Calculated properties

Task: estimate the DFT (r2SCAN) result for Bi4 Cu4 Hf2 O8 S3 Se1 (Amm2) (remark: doubtful: the cell and its end members may not have kept one structure).
Answer: excess enthalpy over a mechanical mixture of I4/mmm Cu2Bi2HfO4Se2 and I4/mmm Cu2Bi2HfO4S2 1.378 meV atom⁻¹